Simulation summary

| Compound | Symmetry | System | Theory | Volume [Å³/atom] |
|---|---|---|---|---|
| rhombohedral In₂Ga₂AlAs₅ | R3m, rhombohedral | R3m ordering, 21% unlike pairs | DFT-PBEsol | 24.9 |
| rhombohedral Li₂Mg₂CO | R3m, rhombohedral | - | MACE-MPA-0 (machine-learned potential) | 11.4 |